DFT results

We ran r²SCAN+rVV10 with HSE06 band edges on a SnSe₂/HgI₂ van der Waals heterostructure (remark: this method failed a lab check: barrier for holes) and found that its hole barrier from the lower sheet into the upper is 0.0313 eV.
We ran r²SCAN+rVV10 with HSE06 band edges on an AlGaAs₂(100) (P4̄m2) [zincblende (110)]/CuGaS₂(101) (I4̄2d) stack and found that its valence offset (film less substrate) is 0.347 eV and its conduction offset (film less substrate) is -0.0872 eV.